Simulation summary

1. Eu3SnZnTe5 (R3m), +1.5% biaxial strain in the (0001) plane: DFT (PBEsol) perpendicular strain ε$_{⊥}$ along the (0001) normal -1.570 %
2. CaMn2Sb2 (P-3m1), +3% biaxial strain in the (0001) plane: DFT (PBEsol) (remark: not the ground state) perpendicular strain ε$_{⊥}$ along the (0001) normal -3.097 %
3. Zr2HfS2Se4 (P3m1), +0.75% biaxial strain in the (0001) plane: r²SCAN+rVV10 perpendicular strain ε$_{⊥}$ along the (0001) normal -0.378 %
4. trigonal Pt$_{3}$TeS$_{3}$Se$_{2}$ (P3m1), -3% biaxial strain in the (0001) plane: r²SCAN+D3(BJ) perpendicular strain ε$_{⊥}$ along the (0001) normal 7.455 %